{"formula": "trigonal NiAgPd2Au2", "sg": "#156", "xc": "WC", "remark": "doubtful", "degree of spin polarisation around E_F [%]": -45.29}
{"formula": "tetragonal RuRhNi2Cu8", "sg": "#139", "xc": "r2SCAN", "remark": "doubtful", "degree of spin polarisation around E_F [%]": -3.68}
{"formula": "tetragonal HfTa2Mn3", "sg": "#139", "case": "I4/mmm order with 67% unlike pairs", "xc": "r2SCAN", "degree of spin polarisation around E_F [%]": -29.75, "maximum spin magnetic moment on a single atom [μ_B]": 0.346}
{"formula": "Cu4Ni2SiGeO10", "sg": "Cm", "case": "+0.75% uniaxial strain along [001]", "xc": "PBEsol", "degree of spin polarisation around E_F [%]": -9.55, "maximum spin magnetic moment on a single atom [μ_B]": 1.535}
{"formula": "hexagonal MnFe6Ge", "sg": "#187", "case": "+2.4% uniaxial strain along [11-20]", "xc": "r2SCAN", "degree of spin polarisation around E_F [%]": -45.05, "maximum spin magnetic moment on a single atom [μ_B]": 3.361, "ΔE vs. the undeformed cell [meV/atom]": -69.15, "stress along the uniaxial loading direction (positive for tension) [GPa]": -4.658}
{"formula": "EuAgSeF", "sg": "P4/nmm", "xc": "PBEsol", "degree of spin polarisation around E_F [%]": 98.60, "maximum spin magnetic moment on a single atom [μ_B]": 6.591}
{"formula": "tetragonal TiNi4Cu5", "sg": "#123", "case": "on the lattice of TiNi4Al5", "xc": "mBEEF", "degree of spin polarisation around E_F [%]": -30.67, "maximum spin magnetic moment on a single atom [μ_B]": 0.830}
{"formula": "cubic LaSm3N4", "sg": "#221", "case": "-3.6% uniaxial strain along [110]", "xc": "PBEsol", "degree of spin polarisation around E_F [%]": 98.53, "maximum spin magnetic moment on a single atom [μ_B]": 5.069, "ΔE vs. the undeformed cell [meV/atom]": 13.06, "stress along the uniaxial loading direction (positive for tension) [GPa]": -7.197}
{"formula": "cubic CeCu3B", "sg": "#221", "case": "on the lattice of CeRh3B", "xc": "PBEsol", "degree of spin polarisation around E_F [%]": 73.97}
{"formula": "monoclinic Co2Cu5Ni5", "sg": "#12", "case": "+0.75% biaxial strain in the (001) plane", "xc": "r2SCAN", "degree of spin polarisation around E_F [%]": -60.21, "maximum spin magnetic moment on a single atom [μ_B]": 2.045, "ΔE vs. the undeformed cell [meV/atom]": 0.778, "mean biaxial stress (tension positive) [GPa]": 1.476}
{"formula": "hexagonal EuCu2Al3", "sg": "#191", "xc": "r2SCAN", "degree of spin polarisation around E_F [%]": 73.78, "maximum spin magnetic moment on a single atom [μ_B]": 6.405}
{"formula": "Ni2MoTe6", "sg": "C2/m", "xc": "r2SCAN+rVV10", "remark": "not the ground state", "degree of spin polarisation around E_F [%]": 30.46}